HSE12s gives MoSn$_2$O$_6$ [P4$_2$/mnm] a calculated electronic gap between occupied and empty levels of 2.030 eV and a maximum atom-resolved spin moment of 1.292 μ_B.
optPBE-vdW gives MnAu$_2$Zn(110) [Fm$\bar{3}$m] (4.4 Å thick) an average DOS within approximately ±0.2 eV of the Fermi level of 0.529 states/eV per atom and a maximum atom-resolved spin moment of 4.079 μ_B.
mBEEF gives As substituting for Se (As$_\text{Se}$) in Cu$_2$InAlS$_2$Se$_2$ [C2] (1 out of 10) a calculated largest E$_g$ near the Fermi energy of 0.847 eV and a calculated electronic gap between occupied and empty levels of 0.000 eV.
MACE-MPA-0 (machine-learned potential) gives MgNiP [P4/nmm] a C$_{44}$ of 37.97 GPa, a Hill-averaged Poisson ratio of 0.327, a longitudinal acoustic velocity (polycrystalline average) of 6.008 km/s, a transverse elastic wave velocity in the polycrystal of 3.045 km/s and a Debye temperature from elastic constants of 419.2 K.
HISS predicts that a two-dimensional crystal of CrPO$_5$ [P4/n] (2L) has a magnetization M of 0.1 μB per atom.
r2SCAN-L predicts that Ge substituting for Al (Ge$_\text{Al}$) (site 1 of 3) in Ru$_2$Ni$_3$PtAl$_6$ [P4/mmm] (x_Ge = 8.33%) has an average DOS within approximately ±0.4 eV of the Fermi level of 0.438 states/eV per atom.
LDA predicts that MnNi$_4$Si$_6$ [I$\bar{4}$2m] has a magnetization M of 0.3 μB per atom.
r2SCAN+D3(BJ)-ATM gives neutral Au on the Ag site (Au$_\text{Ag}$) (next to 9 Ag and 3 Au) in Au$_2$Ag$_2$In [R3m] (35-atom cell, μ$_i$ = μ$_i$(pure element)) a formation energy E$_f$ of -0.1 eV.
optB88-vdW gives S substituting for N in YTaN2 [R-3m] (1 in 14) (remark: doubtful: it includes the strain energy of another functional's geometry) a substitution energy of 2.0 eV.
PBEsol gives CsHgBiF6 [P312] a lowest optical-branch frequency at the BZ center (negative for an imaginary mode) of 17.72 cm⁻¹.
revTPSS predicts that N substituting for O (site 5 of 5) in MgZrTiO5 [Cmc21] (10% N) has a total spin magnetic moment of the cell of 1 μ_B and a maximum atom-resolved spin moment of 0.542 μ_B.
HSE06 predicts that Ba$_2$SrCaTe$_4$ [P2/m] (remark: doubtful: it includes the strain energy of another functional's geometry) has a mixing energy relative to BaSrTe$_2$ and BaCaTe$_2$ in the R$\bar{3}$m structure of 4.734 meV/atom.
vdW-DF2 predicts that a neutral Cu vacancy (site 2 of 2) in Cu3Si [Pmmn] (32-atom cell) has an average DOS within approximately ±0.4 eV of the Fermi level of 0.278 states/eV per atom.
PBEsol gives Ag substituting for Pd (Ag$_\text{Pd}$) (5-fold site) in LaPd$_2$SbP [Cmme] (1 out of 12) a substitution energy of 1.5 eV.
HSE06 predicts that Heusler ZrCo$_2$Al(110) (8.5 Å thick) has a magnetization M of 0.5 μB per atom.
HISS predicts that Al$_2$PAs(110) [I$\bar{4}$2d] (7.9 Å thick) (remark: doubtful: it includes the strain energy of another functional's geometry) has a surface energy of 1.0 J/m2.
r2SCAN predicts that Fe$_5$Ni$_6$Ge [Immm] has a heat of formation of -0.1 eV per atom.
HSE06 predicts that Cl substituting for Se (Cl$_\text{Se}$) (site 1 of 2) in MgAg$_2$SiSSe$_3$ [Cm] (1 out of 12) has a unit-cell parameter a of 8.186 angstrom, a b lattice parameter of 8.040 angstrom, a c-axis length of 7.193 angstrom, a mean nearest-neighbor distance d$_{NN}$ of the dopant site of 2.322 angstrom and a relative change in volume per atom of 1.291 %.
r2SCAN gives Ca substituting for Y (Ca$_\text{Y}$) (17-fold site) in Y$_3$Ag$_3$Ga$_8$ [C2/m] (1 out of 6) a substitution energy of 0.3 eV.
PBEsol predicts that Pt$_2$Pd$_8$Bi [C2/m] has a mean atomic volume of 15 Å³ per atom.
LDA predicts that P substituting for Se (P$_\text{Se}$) (site 1 of 7) in Cd$_5$Zn$_2$Se$_7$ [Cm] (1 out of 21) (remark: doubtful: it includes the strain energy of another functional's geometry) has a substitution energy of 1.9 eV.
mBEEF gives a neutral F vacancy (site 1 of 3) in KTeOF3 [P21] (24-atom cell) a total spin magnetic moment of the cell of 1 μ_B and a maximum atom-resolved spin moment of 0.372 μ_B.
HSE06 predicts that TlCdSb(010) [Pnma] (4.9 Å thick) has a calculated band gap of 0.7 eV.
TM predicts that a neutral Mg vacancy (V$_\text{Mg}$) (site 1 of 3) in Mg$_3$Cd$_5$Te$_8$ [Pm] (32-atom supercell) (remark: doubtful: the moment doesn't fit the electron count, so bands are partly filled on this k-mesh) has a total spin magnetic moment of the cell of 1.9 μ_B and a maximum atom-resolved spin moment of 0.274 μ_B.
r2SCAN gives TiNbSb(100) [I4mm] (8.8 Å thick) a ⟨d$_{NN}$⟩ of 2.795 angstrom, a film thickness (nucleus to nucleus) of 7.191 angstrom and a min. internuclear distance of 2.718 angstrom.
LDA predicts that IrCoGe$_2$(110) [Fm$\bar{3}$m] (8.5 Å thick) (remark: doubtful) has a spin polarization ratio near the Fermi energy of -6.42 %.
LDA+U predicts that the (0001) face of americium trichloride (AmCl$_3$) [P6$_3$/m] (8.2 Å thick) has a VBM depth below vacuum of 7.3 eV.
HSE06 gives the (110) surface of Ge4C [C2/m] (3.6 Å film) a VBM depth below vacuum of 4.8 eV.
r2SCAN+rVV10 predicts that Al substituting for Mg in SrMg2Rh2 [I4/mmm] (1 in 10) has a substitution energy of -1.3 eV.
HSE06 predicts that RbAgO$_2$(100) [C2/c] (13.1 Å thick) has a VBM depth below vacuum of 5.2 eV.
HSE06 predicts that the (10$\bar{1}$0) face of iridium(III) fluoride (IrF$_3$) [R$\bar{3}$c] (5.7 Å thick) has an electron affinity (EA) of 5.4 eV.
SevenNet-0 (machine-learned potential) gives MgTi$_2$Ga$_2$(100) [P4/mbm] (6.9 Å thick) a surface energy of 1.6 J/m2.